crystal & system & method & remark & ¹⁷O NMR quadrupolar coupling parameter C_Q [MHz] & asymmetry parameter η of the electric field gradient tensor \\
\hline
amorphous-phase InGaZnO$_{4}$ & O atom (bonded to 1 In, 1 Ga and 2 Zn at 1.87 to 2.27 Å), pristine, quenched model 7 & r²SCAN & such values missed their lab check; a learned potential made the glass & 3.18 & 0.48 \\